{"compound": "monoclinic HoO₆Rh₃", "space_group": "C2/m", "method": "r²SCAN", "remark": "4f moments left out", "magnetic moment per atom [μ_B/atom]": 0.00}
{"compound": "hexagonal Mg₂O₈W₃", "space_group": "P6₃mc", "method": "HSE06", "magnetic moment per atom [μ_B/atom]": 0.00}
{"compound": "rhombohedral AlCOSc", "space_group": "R3̄m", "method": "r2SCAN+rVV10", "magnetic moment per atom [μ_B/atom]": 0.00}
{"compound": "rhombohedral FNa₄", "space_group": "R3̄m", "method": "r²SCAN", "magnetic moment per atom [μ_B/atom]": 0.00}